1. InAlP₂ (space group R3m), +2% biaxial (0001) strain at constant perpendicular cell length: DFT (PBE) hole effective mass (harmonic mean over directions) 0.275 m_0, E(ε) − E(0) 9.577 meV per atom, average of the two in-plane principal stresses (tension taken as positive) 3.118 GPa